Simulation summary

Formula & Case & Method & Remark & Quadrupole coupling C_Q of ¹⁷O [MHz] \\
\hline
amorphous oxide of In and Zn in the atomic ratio 5:1 & O atom (bonded to 3 In and 1 Zn; 2.17 Å from the defect) at an O vacancy holding two H (charge +2; as one H on metal and a hydroxyl; the missing O was bonded to 3 In; nearest metals In at 2.0 Å, In at 2.1 Å, In at 2.3 Å, Zn at 3.4 Å and In at 3.6 Å) & LAK on r²SCAN geometries & such values missed their lab check; a learned potential made the glass & 1.94 \\
amorphous oxide of In and Zn in the atomic ratio 1:5 & O atom (bonded to 2 In and 2 Zn; 2.86 Å from the defect) at an O vacancy holding one H (charge +1; as H on metal; the missing O was bonded to 2 In and 2 Zn; nearest metals Zn at 1.9 Å, In at 2.2 Å, In at 2.4 Å, Zn at 2.7 Å and Zn at 3.6 Å) & LAK on r²SCAN geometries & such values missed their lab check; a learned potential made the glass & 2.28 \\